At the r²SCAN with half a core hole level, an O atom (of a hydroxyl; neighbours In at 2.22 Å (which has 5 O), In at 2.28 Å (6 O), In at 2.42 Å (5 O); H at 0.973 Å; 0.97 Å from the defect) at interstitial H (charge +1; as a hydroxyl; nearest metals In at 2.6 Å, In at 2.8 Å, In at 2.9 Å, In at 3.0 Å and Ga at 3.1 Å) in amorphous In-Ga-Zn oxide (In:Ga:Zn = 2:2:1) (1 eV broadening, energy scale calibrated to ZnO's measured peak) (remark: such values missed their lab check; a learned potential made the glass) shows a leading-edge position of the O K-edge XAS at σ_abs = 0.25 Mb of 532.92 eV, a centroid energy of the O K-edge absorption spectrum between 528 and 548 eV of 539.63 eV, an energy position of peak 1 of 3 in the O K-edge X-ray absorption near-edge structure of 534.4 eV, an O K-edge absorption peak energy (2nd of 3 peaks) of 538.3 eV and a position of the 3rd of 3 oxygen K-edge X-ray absorption peaks of 544.5 eV.